DFT results

Q: What does DFT-PBEsol give for tetragonal HgPb3Te4 in P4/mmm, no. 123 (at 4 GPa) (remark: doubtful)?
A: The real refractive index (589 nm) is 4.169 and the imaginary refractive index (589 nm) is 4.905.

Task: estimate the DFT (r2SCAN) result for monoclinic AgCu2O10S2 in C2/m, no. 12 (-3% uniaxial strain along [010]).
Answer: real refractive index (589 nm) 1.084, imaginary refractive index (589 nm) 0.781, real refractive index (193 nm) 1.776 and imaginary refractive index (193 nm) 0.124

Task: estimate the SCAN+rVV10 result for hexagonal AlCu10Pt in P-62m, no. 189 (remark: doubtful).
Answer: real refractive index (589 nm) 1.827

Task: estimate the DFT-PBEsol result for tetragonal GeMg4O5 in I4/mmm, no. 139 (at 15 GPa).
Answer: real refractive index (589 nm) 2.037, real refractive index (193 nm) 2.350 and imaginary refractive index (193 nm) 0.736

Q: What does DFT-PBEsol give for CuAu-type IrNb (-2% uniaxial strain along [001]) (remark: doubtful: two programs disagree under PBEsol)?
A: The real refractive index (589 nm) is 4.437 and the imaginary refractive index (589 nm) is 3.200.

Task: estimate the DFT (r2SCAN) result for tetragonal Rh2RuTi3 in P4/mmm, no. 123 (remark: doubtful: two programs disagree under PBEsol).
Answer: real refractive index (589 nm) 3.897 and imaginary refractive index (589 nm) 2.426

Task: estimate the DFT-PBEsol result for tetragonal AuCu3 in P4/nmm, no. 129 (remark: doubtful: two programs disagree under PBEsol).
Answer: real refractive index (589 nm) 1.305 and real refractive index (193 nm) 1.311

Q: What does DFT-PBEsol give for tetragonal IrPt12Rh2 in I4/m, no. 87 (at 20 GPa) (remark: doubtful)?
A: The real refractive index (589 nm) is 2.085.

Task: estimate the DFT-PBEsol result for Nb3MnFe2 in P4/mmm (remark: doubtful: two programs disagree under PBEsol).
Answer: real refractive index (589 nm) 4.205, imaginary refractive index (589 nm) 4.112 and imaginary refractive index (193 nm) 2.523

Task: estimate the DFT-PBEsol result for tetragonal Al4Co5Fe in P4/mmm, no. 123 (at 5 GPa) (remark: doubtful).
Answer: real refractive index (589 nm) 2.808 and imaginary refractive index (589 nm) 3.358

Task: estimate the DFT (r2SCAN) result for Cu3Au-type Pt3Ti (-3% uniaxial strain along [110]) (remark: doubtful: two programs disagree under PBEsol).
Answer: real refractive index (589 nm) 5.446

Task: estimate the DFT (r2SCAN) result for cubic NiPt3Si8 in Pm-3m, no. 221 (-1.2% biaxial strain in the (110) plane) (remark: doubtful).
Answer: real refractive index (589 nm) 3.478 and imaginary refractive index (589 nm) 1.575